CrReFeAl (Pmmm, no. 47) was studied in GGA-PBEsol (remark: doubtful), where its density of electronic states g(E) within roughly 0.4 eV on either side of the Fermi level equals 0.992 states/eV per atom.
SnMgSe₂ (P6₃mc, no. 186) was studied in LDA, where its heat of formation equals -0.71 eV atom⁻¹.
VF₅ (P4/n, no. 85) (at 6 GPa) was studied in evGW@r2SCAN, where its computed bandgap energy equals 8.91 eV.
ScGaN₂ (Pmmn, no. 59) was studied in GGA-PBEsol, where its computed direct gap Eg,dir equals 1.467 eV.